Computed values

## PtTe$_2$Ti$_6$ in P-62m, no. 189, neutral Pt$_{\mathrm{Te}}$ defect, simulation box of 27 atoms
r²SCAN results
average outward displacement of the defect's nearest neighbors: -0.067 Å
largest host-atom relaxation distance: 0.106 Å